Simulation summary

[HSE06+D3(BJ)] Cd4 S3 Se2 Zn1 (100) (No. 44), 8.2 Å thick: electron affinity χ = 3.85 eV
[PBE+D3(BJ)] Nb2 S5 Te3 W2 (No. 8): volume per atom = 20.4 A^3/atom
[HSE06@PBE] Mg3Se2S (Cmc21), (010) surface, 3.6 Å film: calculated minimum direct energy gap = 4.237 eV
[PBEsol] C3 Hf4 N1 (No. 221), neutral N_{C} center, 32-atom simulation cell, with respect to the elemental phases (remark: doubtful: it includes the strain energy of another functional's geometry): ΔEf = -2.04 eV
[PBEsol] Ce1 Hf1 O4 (No. 123): maximum zone-centre vibrational frequency of the computational cell = 640.5 cm⁻¹
[PET-OMAD-S (machine-learned potential)] Au1 P1 Zr4 (No. 124): C44 = 57.41 GPa
[r²SCAN+D3(BJ)] Ag1 Au2 Sn1 (No. 63): D(E) averaged from about 0.2 eV below to about 0.2 eV above EF = 0.272 states/eV per atom
[PBEsol] antimony trisulfide (Sb2S3), I_{S} center (6-fold site) in a sheet, 3.7% I-doped, at an in-plane biaxial strain of -0.5%: electron work function = 4.59 eV
[PBEsol] cadmium telluride (CdTe) (No. 156), Al_{Cd} center, 1 out of 18: lattice parameter a = 4.606 Å, unit-cell parameter c = 7.454 Å, average distance from the dopant site to its 4 nearest neighbors = 2.681 Å, volume change per atom = 0.022 %
[WC] As1 In3 P2 (No. 139): D(E) averaged from about 0.4 eV below to about 0.4 eV above EF = 0.500 states/eV per atom
[LDA] orthorhombic perovskite strontium hafnate (001) (No. 62), 11.5 Å thick: ionization energy = 6.13 eV
[PBE] Ba2 S6 Sc1 Ta1 (11-20) (No. 148), 10.6 Å thick: ionization energy = 5.84 eV